Al6As5Sb (C222), P = 3 GPa / PBEsol (remark: without LO-TO splitting) / highest optical phonon frequency at Γ: 389 cm^-1